| formula | symmetry | functional | remark | mixing energy relative to CoPdSi and RuPdSi in the P4/nmm structure [meV atom⁻¹] |
|---|---|---|---|---|
| Co1 Pd2 Ru1 Si2 | #115 | PET-OMat-S (machine-learned potential) | doubtful: the cell and its end members may not have kept one structure | -10.57 |